When trigonal Zn₂Cd₂S₃Se [P3m1, No. 156] is calculated with DFT-PBEsol, the atomic volume is 22.7 Å^3/atom.

When monoclinic Ta₂LuYO₈ [C2, No. 5] (+2% strain applied along the [010] axis) is calculated with DFT-PBEsol, the atomic volume is 12.1 Å^3/atom.